Simulation summary

r2SCAN+rVV10 run on Y-doped polar orthorhombic HfO2 (Pca2₁) with Y on 6.25% of cation sites and charge-compensating vacancies on 1.56% of O sites, cell and ions relaxed to zero stress, single Hf30Y2O63 SQS cell, single-domain state, 1 along the long axis, 3 along P measured from the fluorite phase finished: clamped-ion e33 = 0.58 C/m2, ion-relaxation contribution to e33 = -1.92 C/m2, C33 at fixed internal atomic coordinates = 443 GPa
r2SCAN+rVV10 run on polar orthorhombic (Pca21) Hf0.5Zr0.5O2 with Sr on 3.12% of the cation sites and compensating vacancies on 1.56% of the O sites, (001) film at -2% biaxial strain, one quasi-random Zr16Hf15SrO63 cell, single domain, axis 1 the long one and 3 along the polarization as counted from fluorite finished: clamped-ion e33 = 0.63 C/m2, ion-relaxation contribution to e33 = -1.60 C/m2, C33 at fixed internal atomic coordinates = 442 GPa
r2SCAN+rVV10 run on Pca2₁ Hf0.5Zr0.5O2 with Ga on 12.5% and Nb on 12.5% of the cation sites, cell and ions relaxed to zero stress, single Hf12Zr12Ga4Nb4O64 SQS cell, single-domain state, 1 along the long axis, 3 along P measured from the fluorite phase (remark: functionals disagree widely) finished: clamped-ion e33 = 0.59 C/m2, ion-relaxation contribution to e33 = -2.69 C/m2
r2SCAN+rVV10 run on Pca2₁ Hf0.5Zr0.5O2 with Sc on 3.12% and P on 3.12% of the cation sites, cell and ions relaxed to zero stress, single Hf15Zr15ScPO64 SQS cell, single-domain state, 1 along the long axis, 3 along P measured from the fluorite phase finished: clamped-ion e33 = 0.58 C/m2, ion-relaxation contribution to e33 = -1.95 C/m2, C33 at fixed internal atomic coordinates = 434 GPa